Relaxed structures from a DFT study of interstitial C near the interface of amorphous HfO2 on amorphous InGaZn4O7

They can include metastable forms and reference structures, such as a clean host or a free molecule. Learned potentials proposed many of the starting structures, and made any amorphous part.

A periodic cell (CGa11Hf40In11O157Zn44, charge +4), relaxed in r2SCAN:
264
Lattice="11 0 0 0 11 0 0 0 26.5684" pbc="T T T"
O 4.443 8.571 0.174
O 0.111 7.213 0.44
O 2.957 6.49 0.645
O 6.82 8.937 0.892
In 1.231 2.522 0.987
Zn 7.369 7.059 1.069
O 9.764 9.325 1.066
O 1.916 10.034 1.082
Zn 5.941 1.734 1.294
O 6.183 5.516 1.252
O 1.234 4.511 1.494
Zn 2.951 8.381 1.496
O 5.183 10.921 1.531
In 8.034 10.431 1.637
Zn 4.466 5.996 1.974
Zn 0.203 10.33 1.986
Zn 3.379 0.15 2.128
O 10.803 1.395 2.077
Zn 10.137 7.629 2.114
O 7.784 1.349 2.352
O 5.342 3.197 2.388
O 2.536 1.844 2.498
Zn 5.581 9.092 2.525
O 8.879 4.045 2.697
Zn 6.893 4.301 2.663
O 8.414 7.116 2.715
Ga 9.252 2.285 2.865
O 4.252 7.786 2.865
Zn 1.489 5.217 3.248
O 3.481 5.413 3.585
O 0.114 6.571 3.591
O 7.031 9.918 3.612
In 3.752 3.215 3.684
O 10.631 9.45 3.716
Zn 0.975 1.883 3.832
O 3.963 10.609 3.959
In 8.984 5.69 4.134
Zn 5.77 0.276 4.325
O 1.736 3.578 4.429
O 2.247 8.381 4.516
O 9.989 1.892 4.574
O 7.025 4.88 4.573
Ga 3.627 7.025 4.635
Ga 0.447 8.04 4.675
Zn 7.972 8.845 4.842
Zn 10.197 10.965 4.858
O 5.04 2.086 4.976
O 1.31 0.341 5.146
Ga 2.761 10.057 5.172
Zn 6.389 3.362 5.495
O 8.256 7.199 5.666
O 5.092 7.414 5.674
O 10.057 4.998 5.838
Zn 1.065 4.733 5.924
Zn 6.503 6.122 6.112
O 8.862 10.307 6.082
Zn 9.585 3.11 6.159
O 2.424 6.138 6.213
O 6.019 10.864 6.329
O 0.078 7.98 6.466
Zn 4.693 1.34 6.737
Ga 1.206 1.408 6.69
O 7.791 2.42 6.707
Zn 5.352 9.005 6.746
Ga 7.694 0.51 6.918
O 0.495 3.064 6.932
O 5.343 4.501 6.865
O 3.313 9.495 6.871
In 9.481 6.601 7.317
O 2.88 1.143 7.399
Zn 10.325 9.582 7.414
Zn 3.711 5.31 7.479
Zn 2.006 7.699 7.508
O 10.991 0.424 7.675
O 7.632 5.532 7.932
O 6.366 8.356 8.315
In 6.575 3.67 8.421
O 5.245 2.022 8.486
Ga 2.682 10.474 8.455
O 7.717 0.281 8.724
Zn 0.658 3.909 8.748
O 10.684 5.58 8.721
O 9.42 8.395 8.717
O 1.362 9.167 8.714
O 3.464 6.933 8.824
O 2.623 4.168 8.858
Zn 3.326 2.374 9.197
Ga 0.23 0.95 9.448
Zn 4.656 8.357 9.414
Zn 5.775 0.536 9.582
In 6.761 6.462 9.582
O 4.211 10.252 9.563
O 2.04 0.776 9.802
In 7.73 9.355 9.765
O 10.745 2.629 9.885
O 5.343 4.916 9.99
In 10.936 8.945 10.302
Zn 8.271 1.39 10.41
O 7.373 3.149 10.399
In 3.282 5.515 10.421
O 10.102 10.88 10.37
Ga 10.294 5.914 10.466
O 6.08 8.008 10.82
O 8.439 6.128 10.868
O 4.041 2.134 11.037
O 0.582 7.116 11.015
O 6.928 10.996 11.075
Zn 5.571 3.374 11.333
In 3.367 0.029 11.486
O 8.937 8.862 11.482
Zn 8.422 4.286 11.65
Zn 10.812 2.654 11.847
O 10.427 4.581 11.761
O 1.619 9.823 11.878
O 2.28 4.603 12.078
O 3.724 6.898 12.066
Zn 2.095 7.972 12.088
Zn 9.347 10.645 12.208
O 9.101 1.639 12.264
Zn 2.756 2.689 12.471
Zn 8.254 7.387 12.525
Ga 5.177 7.982 12.496
O 4.699 9.757 12.543
Zn 6.361 10.789 12.916
O 5.145 4.03 13.123
Zn 0.596 5.515 13.064
O 1.002 1.825 13.16
O 3.729 0.984 13.445
O 6.48 7.051 13.433
Zn 3.537 5.205 13.521
Zn 1.028 10.836 13.541
O 8.183 4.138 13.586
O 6.551 1.619 13.749
O 1.355 7.26 13.717
Ga 8.269 2.297 13.821
O 10.194 10.042 13.842
O 9.517 6.707 13.86
Zn 6.455 5.082 14.033
Zn 10.686 8.185 14.277
O 7.137 9.613 14.279
O 2.993 3.256 14.472
Zn 4.04 10.355 14.626
Hf 4.846 2.265 14.66
O 10.995 4.367 14.68
O 4.453 8.38 14.777
O 2.06 10.012 15.01
O 9.29 1.536 15.146
Hf 1.158 2.805 15.087
Hf 9.281 5.313 15.323
O 3.13 5.928 15.292
Hf 8.72 10.377 15.345
Hf 2.51 7.858 15.358
Hf 6.469 7.893 15.503
O 7.272 5.956 15.633
O 5.25 3.863 15.92
O 4.77 0.749 16.04
O 0.587 7.952 16.109
O 8.433 8.398 16.103
O 0.816 1.302 16.314
O 8.247 3.809 16.253
O 7.54 0.474 16.576
O 10.245 10.062 16.59
O 1.95 3.534 16.872
Hf 3.53 4.794 16.921
O 5.289 6.522 16.987
Hf 1.272 10.376 17.007
O 9.79 6.058 17.144
O 5.843 9.077 17.05
Hf 8.793 2.079 17.172
O 2.814 8.782 17.211
Hf 6.638 4.714 17.358
Hf 10.041 8.081 17.388
Hf 5.832 0.038 17.667
O 10.273 3.512 18.079
Hf 4.391 7.909 18.177
O 7.266 2.808 18.293
O 2.964 6.169 18.288
O 2.015 0.566 18.446
O 10.102 1.026 18.375
Hf 0.97 2.273 18.375
O 4.888 4.211 18.414
O 0.258 9.391 18.664
O 7.676 5.833 18.775
O 8.736 8.65 18.917
O 7.449 0.176 19.043
O 4.623 9.861 18.981
Hf 9.585 5.109 19.143
O 5.089 1.451 19.208
O 2.256 3.673 19.363
O 0.332 6.798 19.359
Hf 9.346 10.584 19.564
O 5.629 7.408 19.785
Hf 4.179 3.187 19.988
Hf 1.89 5.587 20.03
Hf 7.163 1.925 20.224
Hf 7.652 7.609 20.216
Hf 1.06 8.649 20.329
O 8.57 3.639 20.398
O 0.533 2.016 20.51
O 2.809 7.539 20.501
Hf 4.295 10.928 20.58
O 10.911 4.635 20.742
O 8.92 1.068 20.895
O 9.04 6.414 20.893
O 2.379 10.114 21.011
O 5.897 3.356 21.078
O 3.642 4.998 21.089
O 10.901 10.313 21.112
O 3.277 1.63 21.161
O 8.357 9.487 21.329
O 6.104 0.472 21.401
Hf 9.915 2.713 21.547
Hf 4.688 7.393 21.589
Hf 1.505 0.769 21.737
O 4.711 9.39 21.922
O 0.114 7.906 22.02
O 6.74 7.889 22.143
O 1.492 5.817 22.335
Hf 10.315 5.846 22.337
O 5.595 5.805 22.601
Hf 6.58 9.987 22.66
O 7.925 2.544 22.77
Hf 6.663 4.105 22.827
Hf 9.742 9.989 22.811
O 10.84 1.235 22.999
Hf 3.386 4.891 23.09
O 10.45 3.888 23.228
O 2.289 3.195 23.316
O 8.341 5.526 23.338
O 3.554 7.115 23.306
O 8.143 0.02 23.503
Hf 1.479 7.559 23.544
O 4.869 3.481 23.658
O 2.266 0.621 23.788
O 8.892 8.389 23.811
O 5.633 0.551 24.136
Hf 7.196 7.111 24.103
O 0.383 9.368 24.176
Hf 0.735 2.591 24.355
O 10.982 6.631 24.512
O 6.087 8.859 24.498
Hf 7.351 1.558 24.655
Hf 3.954 1.882 24.681
Zn 9.231 4.334 24.859
O 2.538 5.607 24.902
O 7.434 3.639 25.031
O 2.465 8.488 25.099
O 5.707 6.111 25.206
O 9.416 1.676 25.363
Hf 1.961 10.371 25.415
Hf 3.998 7.117 25.494
O 9.572 10.46 25.492
C 10.057 0.598 25.574
Hf 9.913 8.26 25.645
O 3.761 0.082 25.814
O 0.346 0.78 25.825
O 2.306 2.484 25.808
O 0.001 3.977 25.761
O 8.348 7.044 25.885
O 5.297 2.494 26.081
Hf 5.591 10.13 26.089
Zn 6.008 4.357 26.223
O 7.187 0.428 26.363
Hf 1.136 5.626 26.403

A periodic cell (CGa11Hf40In11O157Zn44, charge +2), relaxed in r2SCAN:
264
Lattice="11 0 0 0 11 0 0 0 26.5684" pbc="T T T"
O 4.341 8.625 0.194
O 10.995 7.077 0.541
O 2.944 6.492 0.651
In 1.45 2.583 0.915
O 6.709 8.877 0.942
O 9.612 9.248 0.941
Zn 7.348 7.046 1.125
O 1.804 10.065 1.174
Zn 10.957 10.662 1.2
O 6.143 5.518 1.302
Zn 5.947 1.732 1.451
O 1.274 4.534 1.492
Zn 2.785 8.408 1.456
O 5.141 10.95 1.507
In 7.957 10.387 1.639
Zn 4.409 6.025 1.979
Zn 3.287 0.071 2.103
O 10.893 1.614 2.069
Zn 10.131 7.744 2.214
O 7.834 1.358 2.278
O 2.62 1.856 2.482
O 5.346 3.212 2.482
Zn 5.478 9.092 2.546
O 8.848 4.085 2.695
Zn 6.871 4.336 2.707
Ga 9.279 2.333 2.813
O 8.37 7.178 2.811
O 4.123 7.803 2.866
Zn 1.459 5.187 3.26
O 3.451 5.402 3.609
O 6.988 9.906 3.596
In 3.741 3.213 3.74
O 0.077 6.506 3.657
Zn 0.982 1.848 3.767
O 10.222 9.184 3.899
O 3.93 10.569 3.956
In 8.985 5.666 4.164
Zn 5.732 0.211 4.382
O 1.716 3.535 4.448
O 9.934 1.861 4.543
Zn 8.187 8.7 4.526
O 7.023 4.862 4.618
Ga 3.557 7.025 4.636
O 2.138 8.363 4.553
Ga 0.355 7.966 4.775
Zn 10.125 10.93 4.763
O 5.022 2.053 5.012
O 1.248 0.295 5.098
Ga 2.714 10.026 5.166
Zn 6.363 3.342 5.517
O 8.243 7.173 5.689
O 5.03 7.393 5.677
Zn 1.033 4.69 5.933
O 10.031 4.949 5.877
Zn 9.553 3.055 6.143
Zn 6.484 6.137 6.102
O 8.851 10.344 6.104
O 2.38 6.109 6.234
O 5.979 10.841 6.37
O 0.065 7.931 6.58
Ga 1.166 1.352 6.653
O 7.755 2.405 6.735
Zn 5.346 8.974 6.743
Zn 4.662 1.312 6.766
Ga 7.665 0.486 6.934
O 0.459 3.005 6.933
O 5.328 4.504 6.881
O 3.28 9.487 6.872
In 9.443 6.572 7.346
O 2.841 1.125 7.388
Zn 10.19 9.566 7.393
Zn 3.69 5.304 7.483
Zn 1.969 7.677 7.549
O 0.041 0.331 7.696
O 7.613 5.517 7.978
O 6.336 8.339 8.339
In 6.561 3.661 8.434
O 5.217 2.022 8.499
Ga 2.661 10.466 8.463
O 7.683 0.269 8.745
Zn 0.633 3.894 8.732
O 10.684 5.581 8.739
O 3.466 6.913 8.833
O 9.387 8.386 8.763
O 1.424 9.119 8.814
O 2.597 4.16 8.876
Zn 3.305 2.37 9.208
Ga 0.223 0.938 9.44
Zn 4.628 8.362 9.437
Zn 5.742 0.548 9.618
In 6.734 6.466 9.61
O 4.189 10.257 9.587
O 2.031 0.79 9.818
O 10.671 2.611 9.826
In 7.7 9.351 9.803
O 5.332 4.907 10.025
In 10.938 8.953 10.319
Zn 8.266 1.367 10.422
O 7.364 3.132 10.413
In 3.276 5.524 10.439
O 10.089 10.888 10.379
Ga 10.281 5.929 10.474
O 6.048 8.012 10.85
O 8.427 6.133 10.887
O 4.064 2.111 11.037
O 0.548 7.122 11.074
O 6.902 10.999 11.095
Zn 5.57 3.364 11.357
In 3.324 0.005 11.519
O 8.933 8.879 11.51
Zn 8.415 4.279 11.644
O 10.417 4.571 11.738
Zn 10.78 2.647 11.782
O 1.581 9.821 11.925
O 2.287 4.607 12.078
O 3.708 6.902 12.095
Zn 2.069 7.981 12.164
Zn 9.405 10.645 12.239
O 9.089 1.62 12.287
Zn 2.753 2.687 12.412
Zn 8.289 7.394 12.549
Ga 5.165 7.966 12.555
O 4.7 9.754 12.585
Zn 6.375 10.789 12.937
O 1.022 1.86 13.006
Zn 0.58 5.471 13.064
O 5.151 4.021 13.158
O 6.527 7.037 13.423
O 3.716 0.97 13.457
O 8.192 4.129 13.581
Zn 3.512 5.164 13.575
Zn 1.043 10.907 13.69
O 6.553 1.621 13.78
O 1.381 7.156 13.773
Ga 8.278 2.293 13.85
O 9.538 6.699 13.892
O 10.21 10.011 13.878
Zn 6.484 5.092 13.989
Zn 10.742 8.159 14.305
O 7.153 9.597 14.287
O 2.977 3.244 14.429
Zn 4.072 10.288 14.594
Hf 4.824 2.249 14.666
O 10.956 4.317 14.661
O 4.505 8.248 14.742
O 2.169 9.777 14.897
Hf 1.159 2.74 15.006
O 9.315 1.55 15.178
Hf 9.296 5.295 15.348
O 3.132 5.803 15.394
Hf 2.564 7.754 15.406
Hf 8.735 10.352 15.356
Hf 6.494 7.861 15.514
O 7.272 5.92 15.622
O 0.977 0.919 15.653
O 4.769 0.707 16.023
O 5.165 3.797 16.012
O 8.46 8.375 16.121
O 0.629 7.98 16.157
O 8.234 3.796 16.259
O 7.535 0.489 16.538
O 10.234 10.045 16.626
O 1.865 3.364 16.854
Hf 1.301 10.314 16.872
Hf 3.44 4.669 17.047
O 5.358 6.554 17.02
O 5.867 9.101 17.013
Hf 8.762 2.075 17.2
O 9.82 6.054 17.162
O 2.877 8.785 17.2
Hf 6.614 4.73 17.365
Hf 10.067 8.077 17.434
Hf 5.851 0.059 17.644
O 1.96 0.705 18.12
O 10.264 3.52 18.104
Hf 4.437 7.927 18.183
O 10.17 1.05 18.316
O 7.279 2.864 18.332
O 2.976 6.199 18.292
Hf 0.943 2.324 18.534
O 4.896 4.24 18.484
O 0.29 9.432 18.675
O 7.681 5.833 18.774
O 8.758 8.683 18.937
O 7.52 0.255 18.999
O 4.722 9.884 18.965
O 5.13 1.494 19.229
Hf 9.558 5.099 19.187
O 2.321 3.761 19.334
O 0.356 6.876 19.409
Hf 9.4 10.614 19.564
O 5.662 7.431 19.798
Hf 4.21 3.231 20.083
Hf 1.906 5.671 20.085
Hf 7.208 1.955 20.251
Hf 7.673 7.658 20.258
Hf 1.069 8.739 20.357
O 8.597 3.66 20.456
O 2.829 7.621 20.526
O 0.625 1.985 20.552
O 2.405 10.278 20.575
Hf 4.37 10.964 20.555
O 10.947 4.653 20.745
O 8.982 1.118 20.857
O 9.038 6.423 20.905
O 5.936 3.37 21.142
O 3.712 5.126 21.112
O 10.889 10.338 21.127
O 3.334 1.642 21.179
O 8.353 9.505 21.34
O 6.197 0.486 21.427
Hf 9.995 2.719 21.586
Hf 4.71 7.406 21.595
Hf 1.591 0.674 21.817
O 4.735 9.437 21.903
O 10.962 8.001 22.117
O 6.725 7.912 22.152
O 1.488 5.993 22.255
Hf 10.326 5.904 22.37
O 5.653 5.815 22.674
Hf 6.627 10.003 22.697
O 7.98 2.496 22.814
Hf 6.73 4.058 22.905
Hf 9.825 9.826 22.878
O 10.936 1.343 23.005
O 2.204 3.483 23.024
Hf 3.47 4.952 23.148
O 1.718 9.726 23.073
O 10.444 3.96 23.227
O 3.6 7.226 23.335
O 8.312 5.5 23.351
Hf 1.556 7.683 23.474
O 8.281 10.921 23.615
O 4.884 3.492 23.721
O 2.376 1.053 23.782
O 8.792 8.288 23.845
Hf 7.091 7.048 24.109
O 5.763 0.551 24.189
Hf 0.899 2.748 24.255
O 10.988 6.689 24.488
O 5.998 8.812 24.52
Hf 7.529 1.465 24.746
Hf 4.1 1.895 24.816
O 10.789 9.668 24.783
Zn 9.264 4.356 24.891
O 2.534 5.667 24.859
Hf 1.858 10.404 25.01
O 7.493 3.589 25.073
O 5.585 6.053 25.249
O 2.197 8.41 25.272
O 9.554 1.584 25.535
Hf 3.942 7.179 25.508
O 3.683 0.03 25.707
O 2.544 2.862 25.734
O 0.043 4.019 25.732
Hf 9.839 8.059 25.685
O 0.655 1.113 25.793
O 8.213 6.872 25.9
C 10.35 0.844 26.149
Hf 5.542 10.119 26.104
O 5.461 2.429 26.208
O 7.293 0.22 26.327
Zn 6.061 4.354 26.267
Hf 1.148 5.646 26.394

A periodic cell (CGa11Hf40In11O157Zn44, charge +2), relaxed in r2SCAN:
264
Lattice="11 0 0 0 11 0 0 0 26.5684" pbc="T T T"
C 10.387 1.163 0.144
O 4.345 8.653 0.189
O 0.028 7.083 0.539
O 2.989 6.511 0.595
In 1.635 2.668 0.843
O 6.693 8.897 0.936
O 9.488 9.109 0.915
Zn 10.918 10.386 0.954
Zn 7.32 7.065 1.107
O 1.782 10.007 1.147
O 10.588 2.104 1.265
O 6.114 5.538 1.294
Zn 2.788 8.378 1.418
Zn 5.898 1.748 1.454
O 1.372 4.584 1.484
O 5.086 10.966 1.52
In 7.955 10.404 1.634
Zn 4.38 6.029 1.962
Zn 3.233 0.041 2.111
Zn 10.11 7.668 2.204
O 7.757 1.382 2.284
O 2.466 1.811 2.533
O 5.258 3.23 2.489
Zn 5.46 9.108 2.503
Ga 9.216 2.428 2.553
O 8.755 4.162 2.647
Zn 6.78 4.371 2.721
O 8.328 7.176 2.825
O 4.114 7.819 2.861
Zn 1.466 5.218 3.26
O 3.449 5.427 3.623
O 6.977 9.911 3.58
O 0.053 6.485 3.665
Zn 0.994 1.89 3.823
In 3.715 3.229 3.79
O 10.208 9.146 3.854
O 3.889 10.592 3.965
O 10.071 1.834 4.16
In 8.943 5.657 4.169
Zn 5.712 0.2 4.365
Zn 8.159 8.642 4.439
O 1.725 3.575 4.473
O 6.983 4.863 4.63
Ga 3.567 7.055 4.616
O 2.123 8.357 4.564
Zn 10.108 10.922 4.632
Ga 0.337 7.959 4.767
O 5.005 2.045 5.018
O 1.221 0.281 5.115
Ga 2.693 10.022 5.179
Zn 6.356 3.325 5.523
O 8.224 7.175 5.689
O 5.018 7.396 5.689
Zn 1.009 4.714 5.949
O 10.01 4.933 5.86
Zn 9.551 3.049 6.109
Zn 6.462 6.134 6.118
O 8.906 10.412 6.054
O 2.349 6.109 6.265
O 5.986 10.83 6.355
O 7.8 2.37 6.624
O 0.043 7.929 6.571
Ga 1.157 1.314 6.681
Zn 4.659 1.286 6.766
Zn 5.344 8.975 6.755
Ga 7.675 0.476 6.906
O 0.412 2.965 6.886
O 5.306 4.489 6.882
O 3.28 9.493 6.877
In 9.423 6.58 7.345
O 2.838 1.127 7.403
Zn 10.168 9.572 7.361
Zn 3.672 5.301 7.484
Zn 1.958 7.664 7.558
O 0.06 0.295 7.736
O 7.587 5.521 7.976
O 6.334 8.339 8.348
O 5.227 2.014 8.487
In 6.513 3.688 8.463
Ga 2.661 10.452 8.476
O 7.689 0.27 8.722
Zn 0.617 3.873 8.71
O 10.662 5.56 8.72
O 9.381 8.393 8.746
O 3.475 6.899 8.842
O 1.444 9.091 8.831
O 2.578 4.143 8.868
Zn 3.304 2.36 9.211
Ga 0.231 0.921 9.47
Zn 4.625 8.353 9.456
Zn 5.748 0.545 9.614
In 6.732 6.472 9.627
O 4.197 10.252 9.588
O 2.038 0.776 9.833
O 10.672 2.599 9.823
In 7.702 9.353 9.802
O 5.33 4.899 10.03
In 10.934 8.938 10.312
Zn 8.276 1.364 10.412
O 7.363 3.126 10.408
In 3.266 5.513 10.442
O 10.083 10.873 10.387
Ga 10.284 5.912 10.465
O 8.432 6.122 10.881
O 6.046 8.011 10.864
O 4.074 2.102 11.029
O 0.556 7.104 11.053
O 6.913 10.995 11.085
Zn 5.576 3.35 11.374
O 8.936 8.864 11.503
In 3.33 10.992 11.526
Zn 8.416 4.273 11.646
O 10.42 4.561 11.733
Zn 10.783 2.641 11.788
O 1.583 9.808 11.922
O 2.29 4.59 12.077
O 3.711 6.893 12.094
Zn 2.07 7.97 12.16
Zn 9.408 10.632 12.245
O 9.092 1.613 12.281
Zn 2.76 2.671 12.416
Zn 8.294 7.387 12.554
Ga 5.164 7.956 12.582
O 4.711 9.751 12.588
Zn 6.389 10.777 12.934
O 1.026 1.849 13.005
Zn 0.575 5.462 13.069
O 5.155 4.013 13.161
O 6.538 7.024 13.428
O 3.718 0.966 13.452
O 8.193 4.118 13.576
Zn 3.513 5.153 13.573
Zn 1.047 10.895 13.694
O 6.558 1.611 13.772
Ga 8.283 2.283 13.848
O 1.389 7.142 13.769
O 9.551 6.686 13.888
O 10.215 9.996 13.876
Zn 6.489 5.082 13.997
Zn 10.753 8.148 14.31
O 7.164 9.587 14.286
O 2.981 3.233 14.432
Zn 4.082 10.281 14.597
Hf 4.83 2.237 14.669
O 10.959 4.303 14.658
O 4.52 8.232 14.727
O 2.183 9.76 14.89
Hf 1.166 2.73 15.012
O 9.322 1.535 15.172
Hf 9.305 5.289 15.354
O 3.141 5.789 15.39
Hf 2.576 7.74 15.407
Hf 8.743 10.336 15.363
Hf 6.499 7.849 15.531
O 0.993 0.903 15.646
O 7.28 5.91 15.627
O 4.778 0.694 16.02
O 5.17 3.784 16.008
O 8.468 8.364 16.129
O 0.645 7.958 16.155
O 8.243 3.786 16.251
O 7.548 0.471 16.549
O 10.258 10.027 16.615
O 1.87 3.347 16.858
Hf 1.32 10.306 16.873
Hf 3.448 4.648 17.042
O 5.363 6.551 17.025
O 5.866 9.092 17.023
Hf 8.776 2.066 17.19
O 9.837 6.046 17.159
O 2.894 8.777 17.193
Hf 6.623 4.72 17.369
Hf 10.09 8.067 17.439
Hf 5.855 0.046 17.656
O 1.963 0.697 18.131
O 10.274 3.51 18.093
Hf 4.436 7.915 18.206
O 10.171 1.04 18.317
O 7.279 2.837 18.312
O 2.979 6.184 18.274
O 4.902 4.228 18.484
Hf 0.943 2.315 18.551
O 0.323 9.425 18.664
O 7.694 5.804 18.757
O 8.787 8.681 18.939
O 7.506 0.225 19.014
O 4.707 9.885 18.975
O 5.134 1.488 19.24
Hf 9.562 5.087 19.184
O 2.328 3.752 19.34
O 0.371 6.878 19.398
Hf 9.402 10.611 19.581
O 5.709 7.447 19.795
Hf 4.22 3.225 20.094
Hf 1.921 5.672 20.07
Hf 7.21 1.95 20.235
Hf 7.708 7.689 20.286
Hf 1.084 8.737 20.348
O 8.606 3.648 20.433
O 2.872 7.629 20.467
O 0.619 1.982 20.567
Hf 4.384 10.96 20.58
O 10.953 4.652 20.744
O 2.424 10.265 20.651
O 8.975 1.121 20.853
O 9.046 6.413 20.9
O 5.952 3.354 21.148
O 3.727 5.126 21.108
O 10.896 10.346 21.104
O 3.344 1.64 21.201
O 6.215 0.494 21.447
O 8.396 9.512 21.357
Hf 9.977 2.719 21.604
Hf 4.745 7.407 21.59
Hf 1.583 0.69 21.837
O 4.772 9.443 21.919
O 10.97 7.996 22.102
O 1.505 6.018 22.227
O 6.749 7.933 22.161
Hf 10.34 5.894 22.363
O 5.693 5.823 22.666
Hf 6.68 10.026 22.714
O 8.049 2.518 22.83
Hf 6.734 4.039 22.927
Hf 9.941 9.838 22.924
O 10.91 1.326 23.04
O 2.137 3.501 22.991
Hf 3.425 4.942 23.132
O 1.482 9.795 23.119
O 10.436 3.962 23.229
O 3.609 7.267 23.29
O 8.325 5.5 23.354
Hf 1.566 7.698 23.475
O 8.357 10.918 23.62
O 4.86 3.502 23.683
O 2.355 1.073 23.817
O 8.812 8.299 23.849
Hf 7.094 7.038 24.09
O 5.842 0.591 24.24
Hf 0.881 2.749 24.284
O 0.011 6.718 24.469
O 5.989 8.813 24.527
Hf 7.731 1.445 24.795
Hf 4.157 1.903 24.807
O 2.522 5.77 24.804
Zn 9.242 4.356 24.911
O 10.748 9.714 24.951
O 7.447 3.587 25.056
Hf 1.797 10.478 25.073
O 5.585 6.067 25.229
O 2.241 8.489 25.227
Hf 3.976 7.242 25.457
O 2.608 3.005 25.628
O 3.675 0.068 25.719
O 0.061 4.105 25.683
Hf 9.812 8.013 25.669
O 9.494 1.643 25.847
O 8.197 6.817 25.892
O 0.716 1.215 26.001
Hf 5.535 10.152 26.088
O 5.345 2.507 26.285
Zn 6.027 4.375 26.255
O 7.267 0.236 26.362
Hf 1.178 5.669 26.366
